## ZrPd$_{6}$Bi (space group P4/mmm, No. 123), neutral palladium-on-bismuth antisite, 32 atoms per supercell
DFT (r2SCAN) results
D(E) averaged from about 0.4 eV below to about 0.4 eV above E$_{F}$: 0.386 states/eV per atom

## Ru$_{3}$NiAl$_{4}$ (space group Pmmm, No. 47), substitutional cobalt impurity at the nickel site, dopant: Co, 16.7%
HLE17 results
D(E) averaged from about 0.4 eV below to about 0.4 eV above E$_{F}$: 0.469 states/eV per atom

## ordered Hf$_{0.6}$Zr$_{0.4}$S$_{1.2}$Te$_{0.8}$ (space group Cm, No. 8)
HSE06+D3(BJ) results
D(E) averaged from about 0.4 eV below to about 0.4 eV above E$_{F}$: 0.165 states/eV per atom

## ZrSc$_{5}$Fe$_{4}$Cu$_{2}$ (space group I4/mmm, No. 139)
DFT (PBEsol) results
remark: doubtful: the average over energy may be far from the value at the Fermi level itself, and can even change the other way
D(E) averaged from about 0.4 eV below to about 0.4 eV above E$_{F}$: 0.832 states/eV per atom

## NbV$_{3}$Mo$_{2}$Si$_{4}$ (space group Amm2, No. 38)
DFT (r2SCAN) results
D(E) averaged from about 0.4 eV below to about 0.4 eV above E$_{F}$: 0.706 states/eV per atom
formation energy referenced to the P4/mbm phases of Nb$_{2}$MoSi$_{2}$ and V$_{2}$MoSi$_{2}$: 18.42 meV atom⁻¹

## AuSn2Sb (space group R3m), neutral Sn interstitial, 28-atom cell
MS-B86bl results
remark: doubtful: the cell, or its vacuum, may be too small for this result
D(E) averaged from about 0.4 eV below to about 0.4 eV above E$_{F}$: 0.441 states/eV per atom

## In$_{9}$Sn$_{2}$Bi (space group P4/mmm, No. 123), neutral tin-on-indium antisite (site 3 of 4), 24 atoms per supercell
hybrid DFT (HSE06) results
D(E) averaged from about 0.4 eV below to about 0.4 eV above E$_{F}$: 0.453 states/eV per atom

## Ba2Ag3In4Ga (space group C222)
vdW-DF3-opt1 results
D(E) averaged from about 0.4 eV below to about 0.4 eV above E$_{F}$: 0.567 states/eV per atom

## Rb₂NaRuF₆ (space group Fm3̄m), neutral interstitial copper atom (Cuᵢ), 30-atom supercell
hybrid DFT (HSE06) results
remark: doubtful: the smearing may have much effect on the result
D(E) averaged from about 0.4 eV below to about 0.4 eV above E$_{F}$: 0.132 states/eV per atom
near-E$_{F}$ spin polarization: -31.75 %
total magnetic moment per cell: 1.526 μB
highest spin magnetic moment among all atomic sites: 0.643 μB

## TiCuAl (space group I4mm, No. 107)
hybrid DFT (HSE06) results
D(E) averaged from about 0.4 eV below to about 0.4 eV above E$_{F}$: 0.465 states/eV per atom

## Fe$_{3}$Pt$_{13}$ (space group Amm2, No. 38), neutral vacant iron site (next to 3 Fe and 9 Pt), 32 atoms per supercell
DFT (r2SCAN) results
D(E) averaged from about 0.4 eV below to about 0.4 eV above E$_{F}$: 0.911 states/eV per atom
near-E$_{F}$ spin polarization: -17.99 %
total magnetic moment per cell: 25.85 μB
highest spin magnetic moment among all atomic sites: 3.468 μB

## Mg$_{5}$AgSn$_{4}$ (space group P4/mmm, No. 123), neutral interstitial hydrogen, 40 atoms per supercell
N12 results
D(E) averaged from about 0.4 eV below to about 0.4 eV above E$_{F}$: 0.416 states/eV per atom